Calculated properties

interstitial hydrogen in amorphous InGaZnO4 quenched at 3 K/ps, number of atoms: 168, sample index: 1 by DFT-r2SCAN (remark: a learned potential made the glass; the activation energy is too high, to judge by measurements; corrected for the glass's own relaxation) -> long-range migration barrier from the deepest site (charge +1) 1.38 eV